Simulation summary

Compound & Theory & Remark & ΔE$_r$ (each adsorbed species calculated separately) [eV] \\
\hline
CH$_2$CHCH$_2$* + O* -> CH$_2$CHCH* + OH* on Ru (0001) & optB88-vdW//rev-vdW-DF2 & not checked against measurements & 0.45 \\